crystal & symmetry & system & functional & remark & result \\
\hline
NiRhCaSi2 & I-4m2, no. 119 & ε_[110] = +1.2%, uniaxial & DFT (r2SCAN) & - & calculated VBM–CBM gap 0.00 eV \\
Ca2MgNBi & P4/mmm, no. 123 & - & DFT (LDA) & - & E_form -1.21 eV atom⁻¹ \\
PbAgP & R3m, no. 160 & - & PET-OMat-S+D3(BJ) (machine-learned potential) & - & mean atomic volume 29.0 Å³/atom \\
BaY3Pd & Pm-3m & - & DFT-PBEsol & - & mean atomic volume 33.9 Å³/atom \\
Hg3ZnSe2Te2 & Amm2 & on the lattice of Cd3ZnSe2Te2 & PET-OMAD-S (machine-learned potential) & without LO-TO splitting & ω_max(Γ) 176 cm^-1 \\
LaPbS2Cl & P21/m & - & hybrid DFT (HSE06) & - & mass density 4.293 g/cm3; average nearest-neighbor distance 2.813 Å; lattice parameter along the a axis 7.348 Å; lattice parameter b 4.358 Å; cell parameter along the c axis 11.20 Å; β (conventional cell) 106.0 deg \\
HfRb2Br4I2 & C2/m, no. 12 & - & DFT (r2SCAN) & doubtful & hole eff. mass (directional harmonic avg.) 3.596 mₑ \\
HgCd5S4Se2 & P3m1, no. 156 & - & DFT (r2SCAN) & - & E_form -0.70 eV atom⁻¹ \\
Y2SSe2 & Immm, no. 71 & (100) plane strained biaxially by +3% & WC & - & strain energy 16.22 meV atom⁻¹; avg. in-plane stress (+ = tension) 3.191 GPa \\
MoHf2Zr & P4/mmm, no. 123 & at the lattice parameters of ZrTi2Mo & DFT (r2SCAN) & - & D(E) averaged from about 0.2 eV below to about 0.2 eV above E_F 1.263 states/eV per atom; average Fermi velocity 4.246 10⁵ m/s; Drude ħω_p (rms average over x, y and z) 6.560 eV; intraband plasma energy for polarisation parallel to the basal plane 7.093 eV; unscreened plasma frequency along c 5.336 eV; direction-averaged ρλ 5.799 10⁻¹⁶ Ω m² \\
Cu2PS4 & I-42m & +2.4% biaxial strain in the (001) plane & MGGAC & - & D(E) averaged from about 0.2 eV below to about 0.2 eV above E_F 0.826 states/eV per atom \\
PdRu3Zr2Si3 & Amm2, no. 38 & - & AM05 & doubtful: it includes the strain energy of another functional's geometry & E_form -0.81 eV atom⁻¹ \\
InAgAu2Pd & P3m1, no. 156 & at the lattice parameters of CoAu2AgIn & PET-OMat-S (machine-learned potential) & without LO-TO splitting & ω_max(Γ) 180 cm^-1 \\
Ga2Ta & P4/mmm, no. 123 & - & DFT (r2SCAN) & - & mass density 8.720 g/cm3; average nearest-neighbor distance 2.728 Å; lattice parameter along the a axis 4.716 Å; cell parameter along the c axis 2.744 Å; Ga-site bond length averaged over the 15 nearest neighbours 3.422 Å \\
AuCsCl6 & R-3, no. 148 & - & DFT-PBEsol & without LO-TO splitting & ω_max(Γ) 328 cm^-1 \\
ZnCd2HgS4 & P-42m & - & hybrid DFT (HSE06) & - & lattice parameter along the a axis 5.779 Å; cell parameter along the c axis 5.772 Å; mass density 5.333 g/cm3; average nearest-neighbor distance 2.438 Å \\
Cu2AgPS4 & Pmn21, no. 31 & (001) plane strained biaxially by -1.6% & PBEsol+D3 & - & mean atomic volume 17.2 Å³/atom \\
Tl2MgCaCl6 & R-3, no. 148 & - & DFT-PBEsol & - & wavenumber of the lowest-lying optical phonon at the Brillouin zone centre (negative if imaginary) 25.08 cm^-1; average high-frequency dielectric constant 3.629; direction-averaged n(0) 1.905; linear birefringence (e-ray index minus o-ray index) -0.032 \\
La2Al2O2Se3S & Pmc21 & on the lattice of La2Ga2O2Se3S & SevenNet-0 (machine-learned potential) & without LO-TO splitting & ω_max(Γ) 698 cm^-1 \\
AlB2-type scandium diboride & - & - & OFR2 & - & D(E) averaged from about 0.2 eV below to about 0.2 eV above E_F 0.298 states/eV per atom; average Fermi velocity 6.073 10⁵ m/s \\
TaSTe & F-43m, no. 216 & - & mBEEF & - & D(E) averaged from about 0.4 eV below to about 0.4 eV above E_F 0.600 states/eV per atom \\
FeTi4 & I4/m, no. 87 & - & DFT-PBEsol & - & wavenumber of the lowest-lying optical phonon at the Brillouin zone centre (negative if imaginary) 93.09 cm^-1 \\
Pt4HfSe9Te & P3m1, no. 156 & (0001) plane strained biaxially by +0.8% & r2SCAN+D3(BJ) & - & lattice parameter along the a axis 3.776 Å; cell parameter along the c axis 27.17 Å; mass density 8.896 g/cm3; average nearest-neighbor distance 2.563 Å; minimum distance from Te to its nearest neighbors 2.868 Å; longest Te–neighbour distance in the first coordination sphere 2.868 Å \\
L12 Pt3Cr & - & (001) plane strained biaxially by +1.5% & PET-OMat-S (machine-learned potential) & - & strain energy 5.298 meV atom⁻¹; avg. in-plane stress (+ = tension) 3.672 GPa \\